Calculated properties

Calculations on a neutral Sn vacancy (V_Sn) in AsBa2GaSn [P-1] (cell size N_atoms = 30) with LC-ωPBE (remark: doubtful) yield a calculated largest spacing between adjacent energy levels near the Fermi level of 3.852 eV and a calculated electronic gap between occupied and empty levels of 3.852 eV.
Calculations on a neutral F vacancy (V_F) (next to 1 Cl and 5 Cs) in BrClCs2F2 [I4mm] (cell size N_atoms = 30) with GGA-PBEsol yield a calculated largest spacing between adjacent energy levels near the Fermi level of 1.391 eV and a calculated electronic gap between occupied and empty levels of 0.780 eV.
Calculations on BiBrCa4Te2 [I4/mmm] with N12 yield a calculated largest spacing between adjacent energy levels near the Fermi level of 1.001 eV and a calculated electronic gap between occupied and empty levels of 1.001 eV.
With AM05, we obtain for W substituting for Cu in 2H-YCuO2 [P63/mmc] (1 in 8) a calculated largest spacing between adjacent energy levels near the Fermi level of 0.237 eV and a calculated electronic gap between occupied and empty levels of 0.000 eV. In experiments on undoped YCuO2 (phase not stated), the optical gap is 3.5 eV.
Calculations on V substituting for Zn (site 1 of 2) in MgCdZn2Te4 [I-4] (1 in 8) with HSE (remark: doubtful) yield a calculated largest spacing between adjacent energy levels near the Fermi level of 1.435 eV.
Calculations on Se substituting for O (site 3 of 3) in KLaTi2O6 [Amm2] (1 in 24) with DD-PBE0 yield a calculated largest spacing between adjacent energy levels near the Fermi level of 3.230 eV and a calculated electronic gap between occupied and empty levels of 3.230 eV.
Calculations on ordered Ga0.625Al0.375N [R3m] with r²SCAN yield a calculated largest spacing between adjacent energy levels near the Fermi level of 2.630 eV and a calculated electronic gap between occupied and empty levels of 2.630 eV.
With LDA, we obtain for an I atom occupying a Te lattice site (I_Te) (site 1 of 2) in Cu2MgSSiTe3 [Cm] (1-in-12 replacement) (remark: doubtful: the moment doesn't fit the electron count, so bands are partly filled on this k-mesh) a calculated largest spacing between adjacent energy levels near the Fermi level of 0.360 eV and a calculated electronic gap between occupied and empty levels of 0.000 eV.